{"formula": "an extra S atom in amorphous Ti35Al15N50", "case": "in one cell, at the highest saddle of the easiest endless path, with nearby atoms Ti 2.33, Ti 2.41, Ti 2.43, Ti 2.60, N 2.61, N 2.66, Ti 2.96 Å away, without zero-point energy", "xc": "r²SCAN", "remark": "not checked against measurements; a site's energy may be too low, if the glass itself settled; the glass itself settled at a saddle, which makes this unsure; a most stable site has a host atom moved to another place, and a lower one may have been missed; for H in metallic glasses such barriers are mostly above the measured ones; a learned potential made the glass", "E_a for diffusion [eV]": 4.90}
{"formula": "one carbon atom introduced into the amorphous TiN structure", "case": "mean over cells, without zero-point energy", "xc": "PBEsol on rescaled r²SCAN geometries", "remark": "not checked against measurements; a site's energy may be too low, if the glass itself settled; a most stable site has a host atom moved to another place, and a lower one may have been missed; leaves out a cell with no converged saddle; for H in metallic glasses such barriers are mostly above the measured ones; a learned potential made the glass", "E_a for diffusion [eV]": 3.47}